Calculated properties

Formula & Symmetry & System & Method & Remark & Result \\
\hline
the reaction Rh(acac)(CO)2* → Rh(acac)(CO)* + CO* on Rh(211) precovered with 7.3 CO per nm² & - & 1.78 nm² cell, acac: acetylacetonate & harmonic transition-state theory on r²SCAN+rVV10//rev-vdW-DF2 & the same calculation in rev-vdW-DF2 missed its lab check on clean surfaces' barriers; the slab's lower magnetic state isn't used; may be too fast, as any rise to the separated fragments isn't counted & log10 of the forward rate constant in s⁻¹ (200 °C) 10.9; log10 of the forward rate constant in s⁻¹ (300 °C) 11.3; log10 of the forward rate constant in s⁻¹ (400 °C) 11.5; log10 of the reaction probability per collision from the gas (300 °C, if the layer doesn't block it) 0.0 \\
clean Cu(110) & - & ordered monolayer of the carboxylic acid C19H38O2 (R-COOH → RCOO* + ½ H2, R = octadecyl), packing density 4.46 molecules/nm², 2 per supercell & optB88-vdW on rev-vdW-DF2 geometries & this kind of calculation missed its lab check; such changes were mostly too negative; noisy by about 0.05 eV; a thicker slab binds a little more weakly & change in work function on coating -0.32 eV \\
tetragonal SrTiO3 & I4/mcm & Os on Ti's site, charge +1, spin 3/2, about C1 symmetry, nucleus: Os with 6 O at 1.93 to 1.96 Å, part of the defect and with the most spin & r²SCAN on HSE06 geometries & some of the distortion may be the host's own & net spin on the atom (in its Voronoi cell) 1.802 electrons \\
indium gallium oxide (amorphous, 1 In per 2 Ga) & - & O atom (bonded to 2 In and 1 Ga; 3.14 Å from the defect) at an O vacancy (charge 0; the missing O was bonded to 2 In and 1 Ga; nearest metals Ga at 1.4 Å, In at 2.1 Å, In at 2.5 Å, Ga at 2.9 Å and Ga at 3.3 Å) & DFT (r2SCAN) & not checked against measurements; a learned potential made the glass; with the core hole its sign may differ & initial-state O 1s binding-energy shift (relative to its element's mean in the defect-free film) 0.03 eV; initial-state O 1s binding-energy shift (relative to the same atom without the defect) -0.03 eV \\
diamond-cubic Ge & Fd-3m & Sb on Ge's site next to a vacancy of Ge, at the measured lattice, charge -2, spin 1/2, about Cs symmetry, nucleus: Ge with 4 Ge at 2.45 to 2.49 Å, 4.3 Å from the atom with the most spin, mean of 2 alike & DD-PBE0 on HSE06 geometries & probably depends on the cell's size; the isotropic part lacks core polarization & isotropic ⁷³Ge hyperfine coupling a -6.12 MHz; axial ⁷³Ge hyperfine coupling b (A∥ = a + 2b) -1.88 MHz \\
monoclinic hafnia & - & Sr incorporated on the Hf sublattice neighboring Cu in an interstitial position, charge +2, spin 1/2, about C1 symmetry, nucleus: O with 1 O at 2.09 Å and 4 Hf at 2.15 to 2.45 Å, 2.09 Å from the atom with the most spin & hybrid DFT (HSE06) & - & isotropic ¹⁷O hyperfine coupling a -75.3 MHz; axial ¹⁷O hyperfine coupling b (A∥ = a + 2b) -65.8 MHz; quadrupole coupling eQVzz/h of ¹⁷O -5.90 MHz; field-gradient asymmetry η 0.04; net spin on the atom (in its Voronoi cell) 0.396 electrons; net s spin on the atom (in its PAW sphere) 0.012 electrons \\
MgO(111) (hydroxylated, bridging OH: 13.1 nm⁻²) & - & surface O atom (bonded to 2 H and 3 Mg; donating an H bond to Br, donating 2 H bonds to O; 0.2 Å above the adsorbate-free surface's top heavy atom) beside reacted HBr (split into Br (with no bond to the surface) and H (on O)), θ = 1.09 nm⁻² & r²SCAN+rVV10 & other products may be lower & shortest bond length O-H 0.98 Å; longest bond length O-H 1.03 Å; shortest bond length O-Mg 2.18 Å; longest bond length O-Mg 2.37 Å; shortest hydrogen-bond length from H to its acceptor (donated to O) 2.12 Å; hydrogen-bond length from H to its acceptor (donated to Br) 1.99 Å \\
gas-phase reaction SnCp2 + H2O → SnCp(OH) + CpH & - & - & transition-state theory on r²SCAN-D4//PBE0-D3(BJ) & not checked against measurements; the barrier from the reactants' complex may be much higher & log10 of the rate per molecule in s⁻¹ under 100 Pa of the co-reactant (200 °C) -1.1; log10 of the rate per molecule in s⁻¹ under 100 Pa of the co-reactant (300 °C) -0.6; log10 of the rate per molecule in s⁻¹ under 100 Pa of the co-reactant (400 °C) -0.2 \\
near-interfacial N_i defect in a SiO₂/Si₃N₄ stack & - & 5.9 Å from interface 1 in a-Si₃N₄, bonded to 3 Si for q = +1 and to 3 Si for q = -1 & TASK & one site in one model; the glass itself may hold the carrier; the defect moves or rebonds away from this site; the same calculation in HSE06 missed its lab check & transition level above valence band of amorphous Si3N4 (+1/0) 0.03 eV \\
gaseous HfCpCl3 & - & name: trichloro(cyclopentadienyl)hafnium & binary-encounter-Bethe (BEB) theory on G0W0 levels//ωB97X-D3(BJ) & not checked against measurements & electron-impact ionization rate coefficient (Maxwellian electrons, kT = 2 eV) 5.8e-16 m³/s; electron-impact ionization rate coefficient (Maxwellian electrons, kT = 3 eV) 5.2e-15 m³/s; electron-impact ionization rate coefficient (Maxwellian electrons, kT = 5 eV) 3.5e-14 m³/s; electron-impact ionization rate coefficient (Maxwellian electrons, kT = 10 eV) 1.8e-13 m³/s \\
the reaction CH3CH2OH* → CH2CH2OH* + H* on Ru(0001) precovered with 11.8 F per nm² & - & 1.02 nm² cell & harmonic transition-state theory on optB88-vdW//rev-vdW-DF2 & the same calculation in rev-vdW-DF2 missed its lab check on clean surfaces' barriers; the barrier may be too high, as the path starts above the reactants' lowest state & log10 of the forward rate constant in s⁻¹ (200 °C) -6.6; log10 of the forward rate constant in s⁻¹ (300 °C) -3.4; log10 of the forward rate constant in s⁻¹ (400 °C) -1.2; log10 of the backward rate constant in s⁻¹ (300 °C, per site at unit coverages) 11.1 \\
diamond cubic silicon & Fd3̄m, no. 227 & Cu in an interstitial position, charge 0, spin 1/2, about Td symmetry, nucleus: Si with 4 Si at 2.36 Å, 4.69 Å from the atom with the most spin, mean of 4 alike & DD-PBE0 on HSE06 geometries & probably depends on the cell's size & net spin on the atom (in its Voronoi cell) 0.004 electrons \\